1. (10-10) face of GaN with no preadsorbed species, etch step CF4(g) → CF3 (on 1 Ga and 1 N) + F (on 1 Ga) (CF4 breaking its C-F bond), 0.99 nm² surface cell: r2SCAN+rVV10 (remark: charges from the smooth valence density) net atomic charge of the reacting Ga in the TS from Bader analysis 1.70 e, net atomic charge of the reacting N in the TS from Bader analysis -1.46 e, net atomic charge of the reacting C in the TS from Bader analysis 2.32 e, net atomic charge of the reacting F in the TS from Bader analysis -0.64 e
2. otherwise clean GaAs(111)A-2×2, reaction CH3* + H* → CH4(g) (recombinative desorption) at two bonded surface atoms (Ga-CH3 and As-H), 1.66 nm² surface cell: r2SCAN+rVV10 QTAIM (Bader) charge of the reacting Ga atom at the transition state 0.83 e, QTAIM (Bader) charge of the reacting As atom at the transition state -0.50 e, QTAIM (Bader) charge of the reacting H atom at the transition state 0.00 e, QTAIM (Bader) charge of the reacting C atom at the transition state -0.37 e
3. hydroxylated beta-Ga2O3 (010) surface with 5.8 terminal and 5.8 bridging OH groups per square nanometre, reaction O-GaEt2* + H2O → O-GaEt(OH)* + C2H6 (co-reactant's ligand exchange; following O-H* + GaEt3 → O-GaEt2* + C2H6; the grafted Ga is bonded to one O and one OH of the surface), 1.37 nm² surface cell: r2SCAN+rVV10 QTAIM (Bader) charge of the reacting Ga atom at the transition state 1.70 e, QTAIM (Bader) charge of the reacting C atom at the transition state -0.42 e, QTAIM (Bader) charge of the reacting O atom at the transition state -1.20 e, QTAIM (Bader) charge of the reacting H atom at the transition state 0.45 e
4. clean GaN(10-10) with one In atom substituted at the nearest same-type surface site not bonded to the reaction site, reaction NH3(g) → NH2* + H* (dissociative adsorption; NH2 goes to the Ga atom and H to the N atom) at two bonded surface atoms (bare Ga and bare N), 1.32 nm² surface cell: r2SCAN+rVV10 QTAIM (Bader) charge of the reacting Ga atom at the transition state 1.68 e, QTAIM (Bader) charge of the reacting H atom at the transition state 0.50 e